DFT results

With HSE06-D3(BJ)//r²SCAN+rVV10 with a CCSD(T) cluster correction, we obtain for the etch step (*O)3Zr(OH) + HCl(g) → (*O)3ZrCl + H2O(g) (HCl replacing OH; Zr in place of the reacting Si atom) on single-silanol-terminated (101) surface of α-cristobalite SiO₂ with a hydroxyl density of 4.9 nm⁻² (1.63 nm² cell) (remark: r2SCAN+rVV10 missed its lab check on barriers; a higher saddle may lie on the way; the saddle covers only a later part of the step; the saddle covers only part of the step; the saddle may be that of another motion) a reverse activation energy relative to the adsorbed products of 0.09 eV.
With r²SCAN+rVV10, we obtain for polar orthorhombic (Pca21) ZrO₂ with La on 3.12% of the cation sites and Nb on 3.12% of the cation sites (stress-free, one quasi-random Zr30LaNbO64 cell, single domain, axis 1 the long one and 3 along the polarization as counted from fluorite) (remark: not checked against measurements) a piezoelectric coefficient d33 of -3.1 pm/V, a piezoelectric coefficient d31 of -3.7 pm/V, a piezoelectric coefficient d32 of -2.8 pm/V, a piezoelectric coefficient d15 of -3.2 pm/V, a piezoelectric coefficient d24 of 9.2 pm/V and an effective piezoelectric coefficient d33,f of a clamped film along c of -5.14 pm/V.
Calculations on a vacancy on the Al sublattice at the Ca-terminated (311) facet of Al₂Ca (C15) (ideal cut, lowest-energy termination) with r²SCAN (remark: not checked against measurements; this ideal face wouldn't be stable in equilibrium) yield an effective energy of formation at 300 °C with respect to the bulk stoichiometric crystal of 0.26 eV.
Calculations on the reaction Mo(N(CH3)2)4* → Mo(N(CH3)2)3* + N(CH3)2* on Si-terminated tetragonal MoSi2(112) with RPBE//rev-vdW-DF2 (remark: the path may rise further; the barrier may be too low, as DFT didn't follow the whole path; only an estimate, as no saddle converged) yield an ETS − E(gas-phase reactant) of 0.95 eV.
With scalar-relativistic PBE0, we obtain for the Zr–Zr pair (neutral atoms, isolated) (lowest electronic state found, relative to the separate atoms) (remark: not checked against measurements) a two-body interaction energy at 1.4 Å separation of 29.03 eV, a two-body interaction energy at 1.5 Å separation of 16.51 eV, a two-body interaction energy at 1.6 Å separation of 8.468 eV, a two-body interaction energy at 1.8 Å separation of 0.480 eV, a two-body interaction energy at 2 Å separation of -2.323 eV and a two-body interaction energy at 2.2 Å separation of -2.921 eV.
With r²SCAN-D4/SMD//B3LYP-D4, we obtain for aqueous Si–O hydrolysis (cluster: Si(OSiH₃)₂(OCH₃)-OSiH₃, model for: SiO₂, reagent: H2O, assisting species: H₃PO₄) (3 further explicit waters, etchant at 1 mol/L, associative path) (remark: this method missed its lab check) a Gibbs energy ΔG at 25 °C of the third intermediate (an adduct) referenced to infinitely separated reactants of 64.4 kJ/mol, a Gibbs energy of the fourth transition state relative to the separated reactants (Si-O breaks and 3 H transfers, 25 °C) of 97.4 kJ/mol and a relative Gibbs energy of the post-reaction complex (25 °C, separated reactants as zero) of 33.8 kJ/mol.
Calculations on an O atom (bonded to 2 In and 2 Ga; 3.09 Å from the defect) at an O vacancy holding two H (charge +2; as one H on metal and a hydroxyl; the missing O was bonded to 2 In and 1 Ga; nearest metals Ga at 1.8 Å, In at 2.4 Å, Zn at 2.9 Å, In at 3.0 Å and In at 3.7 Å) in a-InGaZnO₄ obtained at a quenching rate of 270 K ps⁻¹ with r²SCAN (remark: such values missed their lab check; a learned potential made the glass) yield a ¹⁷O QCC (C_Q) of 3.63 MHz and a quadrupole asymmetry parameter η of 0.39.
Calculations on gas-phase silyl group transfer between SnCl₄ and SiH₂Cl₂ producing Sn(SiHCl₂)Cl₃ and HCl with PBE0-D3(BJ)//ωB97X-D3(BJ) (remark: not checked against measurements) yield an activation enthalpy at 298 K relative to the separated reactants on the singlet surface of 187.5 kJ/mol.
With HSE06, we obtain for Ti on Zr's site in HfZrO4 (space group Cmmm) (remark: less sure for a partly filled d or f shell; the carriers may be the host's own; a charge may not be stable; the host's gap may be too narrow; this method missed its lab check) a trap level Et − Ev (0/+2) of 0.50 eV and a trap depth Ec − Et (0/+2) of 4.81 eV.
With HSE06, we obtain for the nitrogen-nitrogen pair (NO–NO) in monoclinic Ga₂O₃ (charge +1, spin 1/2, on the O site with 3 Ga at a mean 1.87 Å and the O site with 3 Ga at a mean 1.87 Å, about C2h symmetry, nucleus: O with 3 Ga at 1.84 to 1.95 Å, 3.18 Å from the atom with the most spin, mean of 4 alike) (remark: this charge is never the stable one) an oxygen-17 hyperfine interaction tensor eigenvalue closest to zero of 1.03 MHz, a ¹⁷O A-tensor eigenvalue of intermediate magnitude of 1.19 MHz, a ¹⁷O HFC principal value Aii (greatest in magnitude) of -6.89 MHz and a core contribution to the ¹⁷O Fermi contact term of 2.08 MHz.
With r²SCAN, we obtain for an interstitial O₂ molecule in amorphous In-Ga-Zn oxide (In:Ga:Zn = 1:3:2) (charge -1, as a superoxide ion, with O bonded to Ga at 1.99 Å, and O bonded to Zn at 2.25 Å) (remark: a learned potential made the glass) a bond distance R_O–O of 1.338 Å, a highest harmonic wavenumber of the defect with the host atoms frozen of 1145 cm⁻¹ and an average net Bader charge on that O of -0.41 e.
With r²SCAN+rVV10, we obtain for Y,Ge-codoped t-HfO₂ (P42/nmc) with 12.5% Y and 6.25% Ge on the cation sublattice and 3.12% of O sites vacant for charge compensation (stress-free, one quasi-random Hf26Y4Ge2O62 cell) (remark: not checked against measurements; the tetragonal cell is distorted, and is tetragonal only on average) a shortest lattice parameter of the pseudocubic cell of 5.079 Å, an intermediate edge length of the pseudocubic cell of 5.109 Å and a pseudocubic long-axis length of 5.123 Å.
With rev-vdW-DF2//r²SCAN+rVV10, we obtain for the reaction O-GaEt2* + H2O → O-GaEt(OH)* + C2H6 (co-reactant's ligand exchange; following O-H* + GaEt3 → O-GaEt2* + C2H6; the grafted Ga is bonded to one O and one OH of the surface) on wurtzite ZnO(0001) with a bridging hydroxyl coverage of 5.6 OH/nm² (1.08 nm² cell) (remark: r2SCAN+rVV10 missed its lab check on barriers; a higher saddle may lie on the way; the barrier may be largely the molecule's release from another site; the polar slab has an unscreened field; the saddle covers only a later part of the step) an activation energy from the adsorbed state of 1.42 eV, an energy of the transition state above the separated reactants of 0.11 eV and a reverse activation energy from the adsorbed products of 1.39 eV.
With transition-state theory on HSE06-D3(BJ)//r²SCAN+rVV10, we obtain for the etch step (*Ge)2SiF2 + HF(g) → (*Ge)SiF3 + *GeH (HF breaking the Si-Ge back bond; once the site has reacted with 1 F2) on Si₀.₅Ge₀.₅(100)-(2×1) with one F per dimer atom (at a site where one Si atom starts bonded to F at 1.58, F at 1.59, Ge at 2.37, Ge at 2.37 Å, 1.22 nm² cell) (remark: r2SCAN+rVV10 missed its lab check on barriers; one random arrangement of the alloy) a base-10 logarithm of the forward rate per unoccupied site in s⁻¹, from the gas at 1 Torr, 25 °C of -15.2, a base-10 logarithm of the forward rate per unoccupied site in s⁻¹, from the gas at 1 Torr, 250 °C of -7.7, a base-10 logarithm of the forward rate per unoccupied site in s⁻¹, from the gas at 1 Torr, 600 °C of -3.6, a log10(k/s⁻¹) from the adsorbed state at 25 °C of -11.6, a log10(k/s⁻¹) from the adsorbed state at 250 °C of -1.5 and a log10(k/s⁻¹) from the adsorbed state at 600 °C of 4.0.
With rev-vdW-DF2, we obtain for the band of the rock of CH3 bonded to Si (the higher in wavenumber of 2 such; 3 modes per cell) at the reacting site after the step O-H* + SiMe3(NMe2) → O-SiMe3* + HNMe2 on Al₂O₃ (amorphous, surface OH: 7.2 nm⁻²) (1.1 nm² cell) (remark: such values missed their lab check in r2SCAN+rVV10; one small patch, and a learned potential made the glass; the product may have lower forms) a harmonic vibrational frequency (intensity-weighted average) of 833 cm⁻¹.
Calculations on randomly placed Si vacancies in titanium silicide (TiSi₂) (space group No. 63) (3.0 per 100 lattice sites, or 5% of the Si sites) with r²SCAN on PBEsol geometries yield a DOS at EF of 0.30 states/(eV atom).